Simulation summary

When neutral antisite Mo on the W sublattice in WMoO6 (P4mm) (relative to the pure elements, supercell of 32 atoms) is calculated with PBEsol (remark: doubtful), the formation energy is 0.82 eV. When a neutral vacant O site (site 3 of 6) in InGaAl2O6 (Cm) (relative to the pure elements, supercell of 30 atoms) is calculated with PBE+D3(BJ) (remark: doubtful: it includes the strain energy of another functional's geometry), the formation energy is 3.77 eV. When a neutral Mo vacancy (next to 6 Te) in Mo2SeTe3 (P3m1) (24-atom cell, from the pure elements) is calculated with rev-vdW-DF2, the formation energy is 2.93 eV. We ran PBEsol on a neutral vacant S site in ZnS (zinc sulfide) (P42/mnm) (S-rich limit, 32-atom supercell) and found that its formation energy is 3.49 eV. When a neutral Ta vacancy (site 3 of 3) in TiTa3Nb2N6 (Pm) (24-atom cell, from the pure elements) is calculated with r²SCAN+rVV10 (remark: doubtful: it includes the strain energy of another functional's geometry), the formation energy is 1.62 eV. We ran PET-OMat-S (machine-learned potential) on neutral antisite Al on the Ti sublattice (site 2 of 4) in Ti4TaNb2Al9 (Pmmm) (relative to the pure elements, supercell of 32 atoms) and found that its formation energy is 0.10 eV. We ran PET-OMat-S (machine-learned potential) on a neutral As vacancy (6-fold site) in Sc2ZrAs2Se2 (Pmmm) (28-atom cell, from the pure elements) and found that its formation energy is 3.08 eV. We ran r²SCAN+D3(BJ)-ATM on a neutral vacant Se site (site 6 of 8) in Ga5Al3Se8 (P3m1) (relative to the pure elements, supercell of 48 atoms) (remark: doubtful: it includes the strain energy of another functional's geometry) and found that its formation energy is 3.26 eV.